First-principles data

InAlAsBi [P-4m2]; r²SCAN; lowest optical-branch frequency at the BZ center (negative for an imaginary mode) 28.68 1/cm; orientation-averaged phonon thermal conductivity at 300 K 6.481 W/m-K; 300 K lattice thermal conductivity (LTC) transverse to the c axis 7.973 W/m-K; mean κ_lat of the monoisotopic crystal at T = 300 K 6.484 W/m-K
Zr2Ti2PbSb [I4mm]; GGA-PBEsol; lowest optical-branch frequency at the BZ center (negative for an imaginary mode) 79.18 1/cm
Zr2CoSi2 [C2/m], +1.6% uniaxial strain parallel to [010]; HSE; lowest optical-branch frequency at the BZ center (negative for an imaginary mode) 127.8 1/cm
LiAuH2 [R-3m], -2% uniaxial strain parallel to [11-20]; HSE; lowest optical-branch frequency at the BZ center (negative for an imaginary mode) 214.2 1/cm
InGa2AlAs4 [R3m]; GFN1-xTB (tight binding); lowest optical-branch frequency at the BZ center (negative for an imaginary mode) 23.22 1/cm
Pb4CdS3Se2 [R3m]; r²SCAN; lowest optical-branch frequency at the BZ center (negative for an imaginary mode) 31.64 1/cm
Pb2SnF8 [C2/m]; SevenNet-0 (machine-learned potential); lowest optical-branch frequency at the BZ center (negative for an imaginary mode) 53.86 1/cm
ZrRu2Si2 [I4/mmm]; GGA-PBEsol; lowest optical-branch frequency at the BZ center (negative for an imaginary mode) 104.6 1/cm; ab-plane electron-phonon resistivity at 300 K 29.02 uOhm cm; phonon resistivity ρph parallel to c at T = 300 K 15.69 uOhm cm; dimensionless electron–phonon coupling λel-ph 0.435; average distance an electron travels between collisions at 300 K 5.806 nm